Simulation summary

According to r²SCAN, AuAg3Ca2Si2S8 (space group P2, no. 3) has an atomic volume of 21.6 Å³/atom.
According to HLE17, the (100) facet of Nb-W-Mo compound NbWMo (space group C2/m, no. 12) (t_film = 7.8 Å) has a DOS near E_F (about ±0.2 eV) of 0.937 states/eV per atom.
At the GGA-PBEsol level, Ge_{Ga} in GaTi4C2S (space group P-6m2, no. 187) (sublattice concentration 1/4) shows a ΔE_sub of -0.47 eV.
At the r²SCAN level, Te_{Se} in yttrium palladium selenide (Y2PdSe) (space group R-3m, no. 166) (sublattice concentration 1/7) shows a ΔE_sub of 0.92 eV.
At the r2SCAN+SOC level, the RuCeAsO (100) surface (space group P4/nmm, no. 129) (t_film = 4.1 Å) (remark: doubtful: it includes the strain energy of another functional's geometry) shows a surface energy σ of 1.40 J/m2.
At the GGA-PBEsol level, Hf2ScPdCu2Zn3 (space group Amm2) shows an E_form of -0.36 eV per atom.
According to GGA-PBEsol, Pb_{Ge} in Tl2CoGeO6 (space group R3, no. 146) (sublattice concentration 1/4) has a ΔE_sub of 2.46 eV.
At the r2SCAN+rVV10 level, Sn_{As} in As2O3 (space group C2, no. 5) (sublattice concentration 1/12) shows a total spin moment per cell of 1 μB and a largest single-site spin moment (m_max) of 0.124 μB.
At the HSEsol level, Ti5Cu2Al3 (space group P-1) shows a DOS near E_F (about ±0.4 eV) of 0.629 states/eV per atom.
According to HISS, the (001) facet of nickel germanide (Ni3Ge4) (space group C2/m, no. 12) (t_film = 14.0 Å) has a theoretical VBM–CBM gap of 0.00 eV.
At the HSE level, rubidium cobalt fluoride (Rb2CoF6) (space group Fm-3m, no. 225) (remark: doubtful: the run may have ended in a false, metastable or unconverged electronic or spin state) shows a theoretical VBM–CBM gap of 1.98 eV.
At the HSE level, Cd_{Ga} in Ta-Pt-Ga compound TaPt9Ga2 (space group P4/mmm, no. 123) (sublattice concentration 1/8) shows a DOS near E_F (about ±0.4 eV) of 0.356 states/eV per atom.
At the HSE level, the Mn-In compound Mn2In3 (space group P4/m, no. 83) (remark: not the ground state) shows a theoretical VBM–CBM gap of 0.00 eV.
At the r2SCAN+SOC level, Zn_{Ga} in scandium gallium nitride (Sc6Ga2N) (space group Fm-3m, no. 225) (sublattice concentration 1/8) shows a DOS near E_F (about ±0.4 eV) of 0.835 states/eV per atom.
At the HSE level, H_{i}^{0} in scandium palladium germanide (Sc3Pd2Ge4) (space group C2/m, no. 12) (supercell size: 27 atoms, reference: pure elements) (remark: doubtful: it includes the strain energy of another functional's geometry) shows a formation energy of 0.36 eV.
According to MACE-MPA-0 (machine-learned potential), V_{Zr}^{0} (next to 12 Cr and 4 Zr) in Zr-Cr-Al compound Zr3Cr8Al (space group P3m1, no. 156) (supercell size: 36 atoms, reference: pure elements) has a formation energy of 3.61 eV.
According to GGA-PBEsol, the (010) facet of strontium calcium phosphide (Sr2CaP4) (space group Fdd2, no. 43) (t_film = 12.8 Å) has a surface energy σ of 0.58 J/m2.
At the AM05 level, Mg4La4N4SO3 (space group Cm) (remark: doubtful: it includes the strain energy of another functional's geometry) shows a formation energy referenced to the Pmc21 phases of MgLaNO and MgLaNS of 68.62 meV atom⁻¹.
At the DFT-LDA level, the (101) surface of MoRh3Zn2 (space group P4/mmm) (8.2 Å film) shows a work function Φ of 4.66 eV.
At the rVV10 level, Hf3V2S10 (space group C2/m) shows a theoretical VBM–CBM gap of 0.00 eV.
At the r2SCAN+SOC level, V_{Sn}^{0} (site 2 of 3) in Au-Cu-Sn-Bi compound AuCu5Sn3Bi3 (space group P3m1, no. 156) (36-atom host supercell) shows a DOS near E_F (about ±0.4 eV) of 0.372 states/eV per atom.
At the TM level, the Sc-Zr-Zn compound ScZr3Zn8 (space group P3m1, no. 156) shows a DOS near E_F (about ±0.4 eV) of 0.932 states/eV per atom.
At the PBEsol+U level, V_{O}^{0} in MnB2GeO6 (space group R-3, no. 148) (40-atom host supercell) shows a total spin moment per cell of 20 μB and a largest single-site spin moment (m_max) of 4.662 μB.
At the r²SCAN level, Ag_{Hf} in HfGeO4 (space group C2/c, no. 15) (sublattice concentration 1/4) shows a ΔE_sub of 14.50 eV.
According to optB88-vdW, a (001) thin film of Ti-W-Ru compound Ti5WRu6 (~13 Å thick ({110} of the parent cubic lattice), outermost Ru replaced by Ir) has a work function Φ of 4.15 eV.
According to PBEsol+DMFT, V_{Mg}^{0} in Mg-Mn-Au compound Mg2MnAu9 (space group P4/mmm, no. 123) (24-atom host supercell) has a maximum dynamically screened moment of a d shell in the paramagnetic state of 3.987 μB and an instantaneous d-shell moment (maximum over sites) of 4.055 μB.
According to r²SCAN, Ir4Co8NiPt (space group C2) has an E_form of 0.03 eV per atom.
At the HSE level, the (010) facet of cesium thallium antimonide (Cs2TlSb) (space group Imm2, no. 44) (t_film = 9.4 Å) shows an average nearest-neighbor distance ⟨d_NN⟩ of 3.405 angstrom, an extent of the slab's atomic coordinates along the surface normal of 8.017 angstrom and a min. internuclear distance of 2.967 angstrom.
According to r2SCAN+SOC, PbZr2C MAX phase has a theoretical VBM–CBM gap of 0.00 eV.
At the HSE level, the Ta-Mo compound Ta4Mo3 (space group C2/m, no. 12) shows a DOS near E_F (about ±0.2 eV) of 0.574 states/eV per atom.
According to r²SCAN, Al2GaAs2Sb (space group Imm2, no. 44) (remark: doubtful) has a harmonic mean of the directional hole effective masses of 0.210 m_e.
At the MACE-MPA-0 (machine-learned potential) level, Al_{Pt}^{0} in Ba-Pt-Al compound BaPtAl6 (space group P4/mmm, no. 123) (supercell size: 32 atoms, reference: pure elements) shows a formation energy of 2.97 eV.